Simulation summary

Within r2SCAN meta-GGA, Ag3Ga2Al2 (C2/m) is found to have an Ag 4d orbital occupancy per atom of 9.7, a normalized first moment of the occupied Ag 4d projected density of states about E_F of -5.76 eV, a Ga 4s orbital occupancy per atom of 1.2, a normalized first moment of the occupied Ga 4s projected density of states about E_F of -6.71 eV, a Ga 4p orbital occupancy per atom of 2.3 and a normalized first moment of the occupied Ga 4p projected density of states about E_F of -3.72 eV.
Cr4WF12 (I4/mmm) was studied in r2SCAN+U, where its Cr 3d orbital occupancy per atom equals 4.3, its centre of gravity of the occupied Cr 3d states with respect to the top of the valence band equals -2.00 eV, its W 5d orbital occupancy per atom equals 3.3, its centre of gravity of the occupied W 5d states with respect to the top of the valence band equals -6.05 eV, its F 2p orbital occupancy per atom equals 5.6 and its centre of gravity of the occupied F 2p states with respect to the top of the valence band equals -6.70 eV.
Rb2CdSnSe4 (I-42m) was studied in r2SCAN+rVV10, where its Sn 5p orbital occupancy per atom equals 2.1, its Se 4p orbital occupancy per atom equals 4.9 and its centre of gravity of the occupied Se 4p states with respect to the top of the valence band equals -1.42 eV.
Pm2(CN2)S2 (C2/m) was studied in r2SCAN meta-GGA, where its Pm 5d orbital occupancy per atom equals 1.6, its centre of gravity of the occupied Pm 5d states with respect to the top of the valence band equals -2.74 eV, its C 2p orbital occupancy per atom equals 1.9, its centre of gravity of the occupied C 2p states with respect to the top of the valence band equals -5.27 eV, its N 2p orbital occupancy per atom equals 3.9 and its centre of gravity of the occupied N 2p states with respect to the top of the valence band equals -3.59 eV.